At the DD-PBE0 on HSE06 geometries level, interstitial Rh in 4H-SiC (P63mc) (4H polytype, charge +2, spin 1/2, about Cs symmetry, nucleus: Si with 4 C at 1.85 to 1.94 Å, 2.65 Å from the atom with the most spin) (remark: the isotropic part lacks core polarization) shows a ²⁹Si Fermi contact term of -19.6 MHz and an anisotropic ²⁹Si hyperfine constant b (A∥ = a + 2b) of -1.58 MHz. At the PBEsol on HSE06 geometries level, S on Si's site next to Zn on Si's site in diamond cubic Si (Fd-3m) (charge +1, spin 1/2, about Cs symmetry, nucleus: Si with 4 Si at 2.35 to 2.37 Å, 2.36 Å from the atom with the most spin, mean of 2 alike) (remark: probably depends on the cell's size; the isotropic part lacks core polarization) shows a ²⁹Si Fermi contact term of -5.71 MHz and an anisotropic ²⁹Si hyperfine constant b (A∥ = a + 2b) of -3.93 MHz. At the hybrid DFT (HSE06) level, Pt on Si's site in zinc-blende SiGe (F-43m) (an ordered alloy, charge +1, spin 1/2, about C3v symmetry, nucleus: Si with 4 Ge at 2.40 Å, 7.92 Å from the atom with the most spin, mean of 3 alike) (remark: sensitive to the k-mesh; rough, as it's sensitive to the k-mesh; the isotropic part lacks core polarization) shows a ²⁹Si Fermi contact term of -3.42 MHz and an anisotropic ²⁹Si hyperfine constant b (A∥ = a + 2b) of -1.24 MHz. According to r2SCAN on HSE06 geometries, the rhodium interstitial in beta-Si$_3$N$_4$ (charge 0, spin 1/2, about C1 symmetry, nucleus: Si with 4 N at 1.73 to 1.75 Å, 3.18 Å from the atom with the most spin) (remark: the isotropic part lacks core polarization) has a ²⁹Si Fermi contact term of 2.46 MHz and an anisotropic ²⁹Si hyperfine constant b (A∥ = a + 2b) of -0.41 MHz. At the PBEsol on HSE06 geometries level, a complex of zirconium at the silicon position and boron at the silicon position in quartz (SiO$_2$) (P3$_2$21) (charge 0, spin 1/2, about C1 symmetry, nucleus: Si with 4 O at 1.61 to 1.63 Å, 3.9 Å from the atom with the most spin) (remark: the isotropic part lacks core polarization) shows a ²⁹Si Fermi contact term of 1.40 MHz and an anisotropic ²⁹Si hyperfine constant b (A∥ = a + 2b) of -0.17 MHz.